Computed values

PBEsol at r2SCAN's lattice run on Si, Se_{Si}-O_{i} complex, charge +2, Cs symmetry, local vibrational mode: the highest of 2, an asymmetric Si-O-Si stretch finished: harmonic wavenumber for a supercell of 64 lattice sites with single-k-point sampling = 1086 1/cm
DFT-PBEsol run on α-cristobalite SiO2(101) surface with 4.9 single silanol groups per nm², band of the bend of HfH bonded to five C, N and O (mixed with the torsion of OH bonded to Si; one mode per cell) at the reacting site after the step O-Hf(C5H5)(NMe2)2* → O-HfH(C5H5)(NMe2)* + MeN=CH2 (earlier: HfCp(NMe2)3 binds at O-H and loses NMe2 as HNMe2), in-plane cell area of 1.6 nm² (remark: such values missed their lab check in r2SCAN+rVV10; the product may have lower forms) finished: ω_harm = 791 1/cm